glassy InGaZnO4, O atom (neighbours Ga at 1.85 Å (which has 4 O), Ga at 1.86 Å (3 O), Zn at 1.98 Å (4 O); 2.42 Å from the defect) at an O vacancy (charge +1; the missing O was bonded to 2 Ga and 2 Zn; nearest metals Ga at 1.6 Å, Zn at 1.9 Å, Zn at 2.4 Å, Ga at 2.4 Å and Zn at 3.5 Å) / LAK on r2SCAN geometries (remark: a learned potential made the glass; this form is never the stable one in HSE06) / net s spin on the atom (in its PAW sphere) 0.005 electrons / net p spin on the atom (in its PAW sphere) 0.055 electrons